Simulation summary

| Formula | Symmetry | System | Theory | Remark | Result |
|---|---|---|---|---|---|
| Ba₂ZrPbO₆ | I4/m, #87 | - | r2SCAN+rVV10 | - | formation energy -2.84 eV/atom |
| Nd2BiO2 | I4/mmm | - | PBEsol | doubtful | density of states within about 0.2 eV of the Fermi level 2.254 states/eV per atom |
| ZrZnAg | I4mm | - | PBEsol | - | volume 17.3 Å³/atom |
| MgZn₅S₄Se₂ | P3m1, #156 | - | MACE-MPA-0 (machine-learned potential) | - | volume 21.9 Å³/atom |
| BaCdPH | P6₃mc, #186 | - | r2SCAN | - | hole mass (harmonic mean over directions) 0.365 m_e |
| LaPt2Al2 | P4/mmm | on the lattice of LaPt2Zn2 | MS2 | - | density of states within about 0.2 eV of the Fermi level 0.596 states/eV per atom |
| Ag₂ZnPbS₄ | I4̄, #82 | -1% (001) biaxial strain | HSE06 | - | volume 23.8 Å³/atom |
| La₄Pt₄I₃Br | Cm, #8 | - | r2SCAN+D3(BJ) | - | volume 31.8 Å³/atom |